Computed values

[r²SCAN] ordered As₂Se₂.₅S₀.₅, two-dimensional (2D) nanosheet (remark: doubtful: it includes the strain energy of another functional's geometry): energy of mixing from As2S3 and As2Se3 as such sheets = 4.751 meV/atom